{"compound": "low-density a-InGaZnO4 (ρ = 5.53 g/cm³)", "system": "O atom (neighbours Zn at 1.91 Å (which has 4 O), Zn at 2.07 Å (5 O), In at 2.14 Å (4 O), In at 2.23 Å (5 O); 2.37 Å from the defect) at an O vacancy (charge +1; the missing O was bonded to 2 In and 2 Zn; nearest metals In at 1.9 Å, In at 2.2 Å, Zn at 2.4 Å, Zn at 3.1 Å and Zn at 3.6 Å)", "method": "LAK on r²SCAN geometries", "remark": "a learned potential made the glass; this form is never the stable one in HSE06", "net s spin on the atom (in its PAW sphere) [electrons]": 0.007, "net p spin on the atom (in its PAW sphere) [electrons]": 0.048}